Computed values

| Compound | System | Method | Remark | a_iso for ²⁰⁷Pb [MHz] | Anisotropic ²⁰⁷Pb hyperfine constant b (A∥ = a + 2b) [MHz] |
|---|---|---|---|---|---|
| m-hafnium dioxide | Pb_{Hf} center, charge +1, spin 1/2, about C1 symmetry, nucleus: Pb with 7 O at 2.10 to 2.35 Å, part of the defect, 2.35 Å from the atom with the most spin | PBEsol on HSE06 geometries | the isotropic part lacks core polarization | -199 | -3.44 |